Computed values

Task: estimate the PET-OMAD-S+D3(BJ) (machine-learned potential) result for AlGaCaSe2TeS in #1.
Answer: B_0 32 GPa

Q: What does PBEsol give for the Hf-Hg-Bi compound Hf6HgBi2 in #189?
A: The B_0 is 119 GPa.

Q: What does MACE-MPA-0 (machine-learned potential) give for the Cd-Sc-Bi compound CdScBi in #129?
A: The B_0 is 42 GPa.

Q: What does r2SCAN give for iridium platinum silicide (IrPtSi2) in #26?
A: The B_0 is 213 GPa.

Q: What does PET-OMAD-S (machine-learned potential) give for mercury magnesium sulfide (Hg3MgS4) in #38?
A: The B_0 is 57 GPa.

Q: What does MACE-MPA-0 (machine-learned potential) give for magnesium copper selenide (Mg4CuSe5) in #71?
A: The B_0 is 62 GPa.

Q: What does AM05 give for K2YBiS4 in P2/m?
A: The B_0 is 42 GPa.

Q: What does EAM (force field) give for the Ti-Co-Cu compound Ti3Co2Cu3 in #189?
A: The B_0 is 100 GPa.

Task: estimate the MACE-MPA-0 (machine-learned potential) result for the Ba-Cu-Zn compound BaCuZn3 in #221 (on the lattice of BaPtZn3).
Answer: B_0 31 GPa

Q: What does r2SCAN give for the Mn-Fe-Ga compound MnFeGa in #62?
A: The B_0 is 125 GPa.

Q: What does PBEsol give for NbAu3Se3Te in #160?
A: The B_0 is 35 GPa.

Task: estimate the MACE-MPA-0 (machine-learned potential) result for TaW2 in Fd-3m.
Answer: B_0 283 GPa

Task: estimate the MACE-MPA-0 (machine-learned potential) result for the Mg-Ir-Ag-In compound MgIrAgIn in #215.
Answer: B_0 105 GPa

Task: estimate the r2SCAN result for the Co-Cu-Al compound CoCu3Al6 in #156.
Answer: B_0 127 GPa

Task: estimate the r2SCAN result for SrMnP in P4/nmm (at 4.5 GPa) (remark: doubtful).
Answer: B_0 62 GPa

Q: What does MACE-MPA-0 (machine-learned potential) give for InAlPSb in #6?
A: The B_0 is 58 GPa.

Q: What does PET-MAD-S 1.6 (machine-learned potential) give for the Sc-Cu-Ga compound ScCuGa2 in #63?
A: The B_0 is 98 GPa.

Task: estimate the PET-OMAD-S (machine-learned potential) result for the Cd-Lu-Ga compound Cd3Lu4Ga in #123.
Answer: B_0 69 GPa

Q: What does PET-OMat-S (machine-learned potential) give for the Fe-Pt-Ni compound Fe4Pt5Ni in #123?
A: The B_0 is 182 GPa.

Q: What does PET-OMat-S (machine-learned potential) give for iron palladium arsenide (FePdAs) in #129?
A: The B_0 is 151 GPa.

Task: estimate the HSE06+D3(BJ) result for C20H12As4S4 in C2/c.
Answer: B_0 9 GPa

Q: What does PET-OMAD-S (machine-learned potential) give for Sr2Al2Se5 in Ima2?
A: The B_0 is 49 GPa.

Q: What does PET-OMat-S (machine-learned potential) give for hafnium palladium antimonide (Hf2PdSb3) in #115?
A: The B_0 is 95 GPa.

Q: What does MACE-MPA-0 (machine-learned potential) give for strontium bismuth titanium oxide (SrBi2TiO6) in #146?
A: The B_0 is 73 GPa.

Q: What does PBEsol give for the Nb-Mn-Ag compound Nb3Mn2Ag in #123?
A: The B_0 is 192 GPa.

Task: estimate the r2SCAN result for the Fe-Pd-Ni compound Fe2Pd3Ni3 in #47.
Answer: B_0 194 GPa

Task: estimate the r2SCAN result for LaYAsSb in R3m.
Answer: B_0 66 GPa

Task: estimate the HSE06 result for cesium potassium silver phosphide (Cs3KAg2P2) in #6.
Answer: B_0 18 GPa

Q: What does MACE-MPA-0 (machine-learned potential) give for Sn2HgZnS4 in Cm?
A: The B_0 is 41 GPa.

Q: What does EAM (force field) give for Co4Fe in R-3m?
A: The B_0 is 165 GPa.

Task: estimate the PET-MAD-S 1.6 (machine-learned potential) result for AuLi8 in I4/mmm.
Answer: B_0 21 GPa

Q: What does PBEsol give for potassium silver carbide (KAgC2) in #131?
A: The B_0 is 29 GPa.